First-principles data

PBEsol on HSE06 geometries predicts that a defect pair of germanium at a substitutional site and a cobalt interstitial (Ge_Si–Coᵢ) in diamond cubic elemental silicon [Fd3̄m] (charge +1, spin 1, about C2v symmetry, nucleus: Si with 3 Si at 2.35 to 2.39 Å, 1 Ge at 2.43 Å and 1 Co at 2.44 Å, 2.44 Å from the atom with the most spin, mean of 2 alike) has a net spin on the atom (in its Voronoi cell) of 0.050 electrons.